Computed values

compound & symmetry & method & interband ε2 (3 eV) & interband ε2 (5 eV) \\
\hline
Ti$_{3}$NbIr$_{2}$ & Cmmm & r2SCAN meta-GGA & 18 & 12 \\